{"formula": "pristine am-Al₂O₃ surface", "case": "C atom (in C2H3O2; bonded to 3 H and C) of reacted acetic acid (split into C2H3O2 (on Al) and H (on O)), coverage = 0.90/nm2", "xc": "r2SCAN on r2SCAN+rVV10 geometries", "remark": "one small patch, and a learned potential made the glass; other products may be lower", "atoms-in-molecules (AIM) charge on C in the ground state [e]": 0.06, "final-state partial charge on C from Bader analysis, including the charge of the core hole [e]": -1.12, "Bader electrons gained by the adsorbate upon core-hole creation (overestimates the charge transfer)": 0.08}